Computed values

Crystal & Space group & System & Method & Remark & Result \\
\hline
Mg-Zr codoped zincblende AlN with 8.33% and 8.33% of the cations replaced, respectively & - & stress-free, one quasi-random Al40Mg4Zr4N48 cell & DFT (PBEsol) & not checked against measurements & energy referenced to the wurtzite polymorph 51.9 meV per formula unit \\
Ca2Pt2Ge & C2/c & r2SCAN structure, axes b < c < a & LAK + Boltzmann transport with a constant mean free path & the same calculation in r2SCAN missed its lab check; the mean Hall coefficient's sign depends on the scattering that is assumed; so anisotropic that a polycrystal's value can lie far from the mean & ordinary ⟨R$_H$⟩ (295 K, B → 0, orientation average) 0.085 ×10⁻¹⁰ m³/C \\
corundum (alumina) & - & Ga atom occupying an Al lattice site, charge +1, spin 1/2, about C1 symmetry, nucleus: O with 3 Al at 1.85 to 2.03 Å, with the most spin & r2SCAN on HSE06 geometries & - & ¹⁷O nuclear quadrupole coupling e²Qq/h -8.36 MHz; N↑ − N↓ in the atom's Voronoi cell 0.501 electrons \\
an adlayer of acac on Si-terminated NiSi2(111) & - & 1.54 nm² cell, acac: acetylacetonate & r2SCAN+rVV10//rev-vdW-DF2 & not checked against measurements; lies above a mixture of thinner and denser layers in rev-vdW-DF2 & mean formation energy per adsorbate at 3.3 per nm², referenced to CH$_4$(g), H$_2$O(g) and H$_2$(g) 4.89 eV \\
rhombohedral Sb2Te3 & R-3m & interstitial F & DD-RSH-CAM & a lower state may be missing; this method missed its lab check & maximum stable charge state 0.00 e; lowest stable net charge -1 e \\
amorphous SiO2 with 4.1 OH per nm² & - & reaction O-H* + MoOCl4 → O-MoOCl3* + HCl at a full inhibitor layer of ethanol (bound by EtOH + OH* → C2H5O* + H2O; 3.4 per nm²), 1.45 nm² cell, gas at 10 Pa & transition-state theory on rev-vdW-DF2//r2SCAN+rVV10 & not checked against measurements; one patch of a glass that a learned potential made; the slab has a lower form; with estimated vibrations & decadic logarithm of the rate coefficient in s⁻¹ for reaction out of the adsorbed state at 400 °C -1.1 \\
splitting of surface-bound SiCH3 into surface-bound CH3 and one silicon adatom on the nickel/silicon-terminated (111) face of NiSi & - & - & RPBE//rev-vdW-DF2 & - & activation barrier relative to the adsorbed reactant 1.28 eV \\
Al-terminated Al$_3$Ti(110) slab with Mo substituted at one Al site 1.1 Å below the surface & - & - & rev-vdW-DF2 & - & vertical offset of Mo above the highest atoms of the clean substrate -1.33 Å; off-centre displacement of the molybdenum atom 0.22 Å; Mo–Ti nearest-neighbour distance 2.70 Å; Mo–Al nearest-neighbour distance 2.78 Å; Bader charge on Mo -1.00 e; maximum displacement of the host atoms 0.11 Å \\
initially unpassivated TiN(100) with fluorine adsorbed to an areal density of 16.8 atoms/nm² & - & reaction HF(g) → F(surface) + 1/2 H2(g), 0.71 nm² cell & r2SCAN+rVV10 & not checked against measurements; a rebuilt layer, which a real surface needn't reach; the slab may be too thin & mean energy of reaction for building up this coverage from zero -1.21 eV \\
the 180° domain wall on (10-10) in wurtzite CuBr & - & the zigzag inversion boundary IDB*, at +3% biaxial strain across the polar axis & HSE06 on r2SCAN+rVV10 geometries & not checked against measurements & σ$_{DW}$ 68.1 mJ/m²; DW migration barrier (whole wall, one step) 104.0 mJ/m² \\
amorphous oxide with a metal composition of In:Ga:Zn = 5:1:3 & - & O atom (bonded to 2 In and 2 Zn; 3.26 Å from the defect) at interstitial H (charge -1; as a hydroxyl; nearest metals Zn at 2.4 Å, In at 2.5 Å, In at 2.6 Å, In at 2.9 Å and In at 3.1 Å) & HSE06 on r2SCAN geometries & such values missed their lab check; a learned potential made the glass; it may ionize in a larger cell; metals trap two of the electrons, and in HSE06 such forms are almost never as stable as charge +1; includes a lasting rearrangement of the glass & ¹⁷O quadrupolar coupling constant C_Q 3.34 MHz \\
the aqueous cleavage of the Si-Si bond of SiH3-SiH3 (a cluster model of silicon) by HF with HCl & - & 3 further explicit waters, etchant at 1 mol/L, its parts already together, direct path with no adduct & ωB97M-V/SMD//B3LYP-D4 & this method missed its lab check & reactant-complex free energy at 25 °C, referenced to the free reactants 30.6 kJ/mol; ΔG$_{TS}$ vs. isolated reactants (Si–F formation + Si–Si scission + 2 H transfers, T = 25 °C) 114.4 kJ/mol; relative Gibbs energy of the post-reaction complex (25 °C, separated reactants as zero) -71.8 kJ/mol \\